Calculated properties

[r2SCAN+U] KFeP2O7 (space group #14): average QTAIM atomic volume of K = 20.0 Å³, average QTAIM atomic volume of Fe = 7.5 Å³, average QTAIM atomic volume of P = 2.8 Å³, average QTAIM atomic volume of O = 15.7 Å³
[r2SCAN+rVV10] BiInCl6 (space group #5): average QTAIM atomic volume of Bi = 20.4 Å³, average QTAIM atomic volume of In = 13.5 Å³, average QTAIM atomic volume of Cl = 32.1 Å³